[DFT (PBE)] FeCoNi (space group P2/m), (001) surface, 18.4 Å film: ⟨dNN⟩ = 2.480 Å, separation of the film's two opposite outermost atomic planes = 16.33 Å, shortest nearest-neighbor distance = 2.460 Å
[DFT (PBE)] ordered Hg0.5Zn0.5O (space group Cmmm, orthorhombic), (1 1 0) face, 12.2 Å slab: ⟨dNN⟩ = 2.033 Å, separation of the film's two opposite outermost atomic planes = 9.821 Å, shortest nearest-neighbor distance = 1.963 Å